Task: estimate the PBE result for the Fe-Cd-Sn compound Fe3CdSn (R3m) (+0.75% biaxial strain parallel to (0001)).
Answer: magnetic moment 1.30 μB per atom